wurtzite ZnO doped with Ge (2.08% of cation sites), charge-compensated by cation vacancies (2.08% of cation sites), stress-free, one quasi-random Zn46GeO48 cell | r²SCAN+rVV10 | mean in-plane Born effective charge of Zn (plane normal to c) 2.08 e | average cc component of the Born effective charge tensor of Zn 2.13 e | mean in-plane Born effective charge of Ge (plane normal to c) 3.16 e | average cc component of the Born effective charge tensor of Ge 3.47 e | mean in-plane Born effective charge of O (plane normal to c) -2.06 e | average cc component of the Born effective charge tensor of O -2.11 e